crystal, symmetry, system, functional, remark, result
(1 0 0)-oriented orthorhombic ZrMoSi surface, No. 62, 10.4 Å film, HISS, doubtful: it includes the strain energy of another functional's geometry, surface energy 3.33 J/m²
trigonal Pt3Cu2, No. 164, -, r²SCAN, -, lattice constant a 2.717 Å; lattice constant c 10.95 Å; density 16.90 g/cm³; mean distance to the nearest neighbour 2.636 Å; shortest distance between two atoms 2.635 Å
NaBH4, P42/nmc, "(110) surface, 9.0 Å film", HSE06, doubtful: two programs disagree under PBEsol, distance between the film's outermost nuclei 7.662 Å
monoclinic MoVS2Se2, No. 6, "S(Mo)⁰ center (next to 4 S and 2 Se), 24-atom cell", LDA, -, density of states within about 0.4 eV of the Fermi level 0.485 states/eV per atom; spin polarisation near the Fermi level -5.63 %; net spin moment of the cell 2.271 μB; largest spin moment on one atom 0.675 μB
(0 0 1)-oriented monoclinic Sc4FeBi surface, No. 15, 10.3 Å film, mBEEF, -, work function 3.32 eV
(0 1 0)-oriented monoclinic Ba4TeI4 surface, No. 12, 9.7 Å film, PBEsol, -, surface energy 0.37 J/m²
monoclinic Ca3Pd4Bi2, No. 12, "V(Pd)⁰ center (9-fold site), 36-atom cell", r²SCAN, -, density of states within about 0.4 eV of the Fermi level 0.306 states/eV per atom
monoclinic LaPtGe2, No. 11, -, r²SCAN, -, density of states within about 0.4 eV of the Fermi level 0.364 states/eV per atom
tetragonal CoPtAl2, No. 123, -, r2SCAN+SOC, -, density of states within about 0.4 eV of the Fermi level 0.360 states/eV per atom
Mg3Ir2RhIn3, P-62m, "(10-10) surface, 13.2 Å film", HISS, -, density of states within about 0.2 eV of the Fermi level 0.330 states/eV per atom
BaFeRhAs2, I-4m2, "(100) surface, 4.0 Å film", HSE06, -, calculated band gap 0.00 eV
orthorhombic Ba3Mg6Pt3Ag2Au, No. 42, -, HSE06, -, calculated band gap 0.00 eV
rhombohedral Y4Ag2InGa, No. 166, -, PET-OMAD-S (machine-learned potential), -, bulk modulus 65 GPa
monoclinic LaHfNbN3, No. 11, -, SevenNet-l3i5 (machine-learned potential), -, shear modulus (Hill average) 84.60 GPa; Young's modulus (Hill average) 221.8 GPa; Poisson's ratio (Hill average) 0.311; longitudinal speed of sound in a polycrystal 5.761 km/s; transverse speed of sound in a polycrystal 3.019 km/s; elastic Debye temperature 422.4 K
monoclinic K2CdN12, No. 12, "O(i)⁰ center, 45-atom cell", PBEsol, doubtful, largest spin moment on one atom 0.582 μB
(1 1 0)-oriented cubic MgMnAu2 surface, No. 225, 6.8 Å film, r2SCAN+rVV10, doubtful: it includes the strain energy of another functional's geometry, surface energy 1.23 J/m²
HgZn5S4Se2, P1, "neutral S vacancy (site 4 of 4), 24-atom cell", PBEsol, -, calculated widest gap near the Fermi level 1.193 eV; calculated gap between filled and empty levels 1.193 eV
monoclinic RbCaH6N3, No. 15, "V(N)⁰ center (4-fold site), 44-atom cell", mTASK, -, net spin moment of the cell 1 μB; largest spin moment on one atom 0.020 μB
orthorhombic Pd7AuNi4Zn4, No. 38, middle pair, PBEsol, -, density of states within about 0.4 eV of the Fermi level 1.213 states/eV per atom; spin polarisation near the Fermi level -28.13 %; net spin moment of the cell 2.499 μB; largest spin moment on one atom 0.302 μB
(1 1 0)-oriented tetragonal Ta2AuAl surface, No. 99, 4.0 Å film, r2SCAN+SOC, doubtful: it includes the strain energy of another functional's geometry, surface energy 2.01 J/m²
WTe2, -, 2D sheet, HSE06, -, electron affinity 3.47 eV
orthorhombic Ti4N, No. 65, "As(N) center, 1 in 6", PET-MAD-S 1.6 (machine-learned potential), -, substitution energy 4.36 eV
(11-20)-oriented rhombohedral Ge5S2Se2Te surface, No. 160, 5.9 Å film, HSE06, -, calculated band gap 1.30 eV
SrMgIrO6, P312, "(11-20) surface, 10.4 Å film", HSE06, -, calculated smallest direct gap 1.116 eV
(1 1 0)-oriented tetragonal Co2AlSi surface, No. 123, 3.8 Å film, r²SCAN, doubtful, work function 4.86 eV
Ra2ZnBi2, C2/c, "neutral Zn interstitial, 30-atom cell", HSE06, -, calculated widest gap near the Fermi level 0.318 eV; calculated gap between filled and empty levels 0.318 eV
(1 1 0)-oriented cubic Cs2BiF6 surface, No. 225, 9.9 Å film, PBEsol, -, work function 5.98 eV
rhombohedral Pd3CuSe6, No. 146, "Ni(Pd) center (site 1 of 3), 1 in 12", HSEsol, -, density of states within about 0.4 eV of the Fermi level 0.304 states/eV per atom
Ir3Cu, C2/m, "neutral C interstitial, 36-atom cell, Ir-rich", r2SCAN+SOC, doubtful: it includes the strain energy of another functional's geometry, formation energy 1.94 eV
WIrRh, -, "(010) slab, about 9 Å thick (on the ordered crystal's own axes), with Co for the outermost Ir", HSE06, -, calculated band gap 0.00 eV
tetragonal ZrTi6N7, No. 139, "C(N) center (site 1 of 4), 7.14% C", HSE06, -, density of states within about 0.4 eV of the Fermi level 0.317 states/eV per atom
cubic TiNi4Cu, No. 216, -, vdW-DF-C09, -, density of states within about 0.4 eV of the Fermi level 0.746 states/eV per atom